DFT results

- film of orthorhombic calcium orthogermanate (101) on tetragonal barium trisulfide (100): r2SCAN+rVV10 with HSE06 band edges valence band step from BaS₃ to Ca₂GeO₄ -1.43 eV, conduction band step from BaS₃ to Ca₂GeO₄ 1.57 eV
- P63/mmc Mg(0001) on P-3m1 PtS2(0001): r2SCAN+rVV10 with HSE06 band edges (remark: this method failed a lab check: a barrier's change between two metals on one substrate) n-type Schottky barrier height 0.612 eV, p-type Schottky barrier height 0.588 eV
- orthorhombic chrome carbide (001) on tetragonal Bi₂OS₂ (001): r2SCAN+rVV10 shortest interatomic distance across the interface 2.26 Å, interface dipole barrier 0.626 eV
- HfS2 on InSe: r2SCAN+rVV10 with HSE06 band edges (remark: this method failed a lab check: barrier for holes) valence band step from HfS₂ to InSe 0.395 eV